With PET-OMat-S+D3(BJ) (machine-learned potential), we obtain for InGa3N4 [R3m] (+1.5% shear strain between [0001] and [1-100]) a total energy per atom referenced to zero strain of 0.669 meV/atom and a shear component of the stress tensor of 1.139 GPa. Calculations on tetragonal Y2Hg2In [P4/mbm, no. 127] (-1.5% (100) biaxial strain) with PET-MAD-S 1.6 (machine-learned potential) yield a total energy per atom referenced to zero strain of 2.610 meV/atom and a mean in-plane normal stress in the tension-positive convention of -1.073 GPa. With CHGNet 0.3.0 (machine-learned potential), we obtain for tetragonal KLaZrSnO6 [I-4, no. 82] (-2% (110) biaxial strain) a total energy per atom referenced to zero strain of 10.12 meV/atom and a mean in-plane normal stress in the tension-positive convention of -5.993 GPa. With GGA-PBEsol, we obtain for tetragonal Sr2Zn3Al5 [P-4m2, no. 115] (-1.5% (110) biaxial strain) a total energy per atom referenced to zero strain of 3.517 meV/atom and a mean in-plane normal stress in the tension-positive convention of -1.812 GPa. With GGA-PBEsol, we obtain for monoclinic Mg2Ir2Ga3 [C2/m, no. 12] (+2.4% (001) biaxial strain) (remark: doubtful) a total energy per atom referenced to zero strain of 7.556 meV/atom. With PET-OMat-S (machine-learned potential), we obtain for NdMgPO [R-3m] (-0.8% biaxial strain in the (11-20) plane) a total energy per atom referenced to zero strain of 1.092 meV/atom and a mean in-plane normal stress in the tension-positive convention of -1.174 GPa. With SevenNet-l3i5 (machine-learned potential), we obtain for B2 FeAl (-1% [110] uniaxial strain) a total energy per atom referenced to zero strain of 1.035 meV/atom and a uniaxial stress (tension positive) of -2.805 GPa. Calculations on W3Pd2 [I4/mmm] (+1% biaxial strain in the (110) plane) with PET-OMAD-S (machine-learned potential) yield a total energy per atom referenced to zero strain of 0.797 meV/atom and a mean in-plane normal stress in the tension-positive convention of 0.743 GPa. Calculations on SC16 GaAs [Pa-3, no. 205] (+1.6% (001) biaxial strain) with r²SCAN+D3(BJ)-ATM yield a total energy per atom referenced to zero strain of 4.897 meV/atom and a mean in-plane normal stress in the tension-positive convention of 2.340 GPa. Calculations on tetragonal MgFePd6 [P4/mmm, no. 123] (+1% (001) biaxial strain) with EAM (force field) yield a total energy per atom referenced to zero strain of 1.013 meV/atom and a mean in-plane normal stress in the tension-positive convention of 1.029 GPa. Calculations on monoclinic VSCl [C2/m, no. 12] (-0.8% [010] uniaxial strain) with r²SCAN+D3(BJ) yield a total energy per atom referenced to zero strain of 0.728 meV/atom and a uniaxial stress (tension positive) of -1.323 GPa. With PET-OMat-S (machine-learned potential), we obtain for monoclinic ordered W0.25Mo0.75 [P2/m, no. 10] (+0.75% [001] uniaxial strain) a total energy per atom referenced to zero strain of 0.897 meV/atom and a uniaxial stress (tension positive) of 2.376 GPa. With PET-MAD-S 1.6 (machine-learned potential), we obtain for tetragonal Ba2SeH2 [I4/mmm, no. 139] (-0.8% [100] uniaxial strain) a total energy per atom referenced to zero strain of 0.395 meV/atom and a uniaxial stress (tension positive) of -0.649 GPa. With PET-OMAD-S (machine-learned potential), we obtain for CdZnTe2 [P-4m2] (+3% uniaxial strain along [110]) a total energy per atom referenced to zero strain of 2.738 meV/atom and a uniaxial stress (tension positive) of 0.962 GPa. With GGA-PBEsol, we obtain for rhombohedral CdZn3SnO6 [R3m, no. 160] (shear strain of +6.75% between the [1-100] and [0001] directions) a total energy per atom referenced to zero strain of 5.705 meV/atom and a shear component of the stress tensor of 2.171 GPa. Calculations on cubic MnCo7 [Fm-3m, no. 225] (-0.5% (110) biaxial strain) with MEAM (force field) yield a total energy per atom referenced to zero strain of 0.578 meV/atom and a mean in-plane normal stress in the tension-positive convention of -1.670 GPa.